Calculated properties

HSE06 run on Fe3O4 (Fd-3m), tungsten replacing iron (W_Fe) (4-fold site), 1 in every 12 substituted (remark: doubtful: it includes the strain energy of another functional's geometry) finished: ΔE_sub = -6.37 eV
r2SCAN run on PdTi4S8 (I-4m2), neutral palladium-on-titanium antisite (Pd_Ti), 26 atoms per supercell finished: average outward breathing displacement of the defect's nearest neighbours = 0.007 Å, displacement d_max of the most displaced host atom = 0.099 Å
r2SCAN+SOC run on Pt3Nb (I4/mmm), neutral vacancy on the platinum sublattice (V_Pt) (site 1 of 2), 36 atoms per supercell finished: DOS near E_F (about ±0.4 eV) = 0.525 states/eV per atom
HSE12 run on Sn6CuAu3Ni2 (11-20) (P-31m), d_slab = 7.2 Å (remark: doubtful: it includes the strain energy of another functional's geometry) finished: surface energy per unit area = 0.92 J m-2
WC run on In2CdO4 (I41/amd) finished: computed widest gap in the density of states around E_F = 0.944 eV, computed electronic gap between occupied and empty levels = 0.944 eV
PET-OMAD-S (machine-learned potential) run on Cu6PdRh (P4/mmm), neutral rhodium-on-copper antisite (Rh_Cu) (next to 8 Cu, 2 Pd and 2 Rh), 32-atom supercell, elemental reference states finished: formation energy E_f = 0.41 eV
mBEEF run on Pd8AuZn2 (C2/m), (001) surface, 11.8 Å film finished: DOS near E_F (about ±0.2 eV) = 0.800 states/eV per atom
LDA run on 15R-ZnS (11-20), d_slab = 5.7 Å finished: ionization energy = 6.21 eV; vs experiment: ZnS (phase not stated): ionisation energy = 7.5 eV